DFT results

formula	symmetry	method	result
K2GeSe2S	P-1	r²SCAN+rVV10	heat of formation -1.05 eV per atom
Cd₂Cr₃O₈	No. 2	r²SCAN+U	shortest Cr–O bond length 1.78 Å; shortest Cd–O bond length 2.21 Å
MgRhPdZn	No. 216	r2SCAN	plasma frequency 5.54 eV; root-mean-square Fermi velocity 7.41 ×10⁵ m/s; ρλ 13.8 ×10⁻¹⁶ Ω m²
C₂₀H₂₄Mo₂N₂O₈	No. 2	HSE06	computed lowest direct bandgap 2.35 eV; computed band gap including spin-orbit coupling 2.35 eV